Simulation summary

Crystal	Symmetry	Theory	Volume per atom [Å³ per atom]
ScBC	P63/mmc	PET-OMat-S (machine-learned potential)	9.0